At the r²SCAN level, PtNi5Ga2 (I4/mmm, #139) shows an electronic DOS in a window of about ±0.4 eV centered on the Fermi energy of 0.626 states/eV per atom, a spin polarization near EF of -52.73 % and a highest spin magnetic moment among all atomic sites of 0.471 μ_B.

At the HSE06 level, a neutral N interstitial in La3Ir4P4 (Immm) (33-atom cell) shows an electronic DOS in a window of about ±0.4 eV centered on the Fermi energy of 0.269 states/eV per atom.

At the r2SCAN+D3(BJ) level, I substituting for Te in Hf3Te2 (I4/mmm) (1 in 10) shows an electronic DOS in a window of about ±0.4 eV centered on the Fermi energy of 0.502 states/eV per atom.

According to SCAN+rVV10, oxygen at the nitrogen position (site 1 of 2) in Mn4ZnN3 (P63/mmc, #194) (16.7% O-doped) has an electronic DOS in a window of about ±0.4 eV centered on the Fermi energy of 0.492 states/eV per atom, a spin polarization near EF of 13.00 %, a net spin magnetic moment per cell of 29.32 μ_B and a highest spin magnetic moment among all atomic sites of 3.910 μ_B.

At the HSE06 level, a neutral rhodium monovacancy in Ti5Rh3 (Im-3m, #229) (32-atom supercell) shows an electronic DOS in a window of about ±0.4 eV centered on the Fermi energy of 0.823 states/eV per atom.

According to HSE06, Pb substituting for Ag in Ba5Ag2Sn (Fmmm) (1 in 8) has an electronic DOS in a window of about ±0.4 eV centered on the Fermi energy of 0.768 states/eV per atom.

At the PBEsol level, iodine at the tellurium position in Y3SnTe2 (Immm, #71) (10% I-doped) shows an electronic DOS in a window of about ±0.4 eV centered on the Fermi energy of 0.378 states/eV per atom.

At the r2SCAN+D4 level, a neutral lanthanum monovacancy in BaLaTe2 (P4/mmm, #123) (32-atom supercell) (remark: doubtful) shows an electronic DOS in a window of about ±0.4 eV centered on the Fermi energy of 0.380 states/eV per atom.

According to HSE06, a neutral Sr vacancy (12-fold site) in Ba5Sr5Mg2 (C2/m) (36-atom cell) has an electronic DOS in a window of about ±0.4 eV centered on the Fermi energy of 1.163 states/eV per atom.

According to r2SCAN+SOC, gold at the silver position (next to 10 Ag and 2 Ni) in NiAg8 (I4/mmm, #139) (on 1 of 24 sublattice sites) has an electronic DOS in a window of about ±0.4 eV centered on the Fermi energy of 0.387 states/eV per atom.

According to HSE06, Y2Pt3CuGe4 (P-4m2) has an electronic DOS in a window of about ±0.4 eV centered on the Fermi energy of 0.333 states/eV per atom.

At the r2SCAN+D3(BJ)-ATM level, calcium at the strontium position in SrRh2B2N (I4/mmm, #139) (on 1 of 5 sublattice sites) shows an electronic DOS in a window of about ±0.4 eV centered on the Fermi energy of 0.252 states/eV per atom.